compound; case; method; remark; (0/-1) charge transition level above the VBM of amorphous InGaZnO4 [eV]
O-deficient site (V_O) with added N close to the a-SiO2/a-InGaZnO4 interface; 5.6 angstroms inside the SiO2 (amorphous) from interface 1; HSE06 hybrid DFT; "one site in one model; one charge is only metastable; this method missed its lab check"; 2.86
nitrogen substituting for oxygen near the interface of amorphous Al2O3 on amorphous InGaZnO4; z = 0.4 Å into a-Al2O3 (z = 0 at interface 2), bonding neighbors: 2 Al, 2 In; TASK; "one site in one model; a metastable level in HSE06; the glass itself may hold the carrier; the same calculation in HSE06 missed its lab check"; 0.92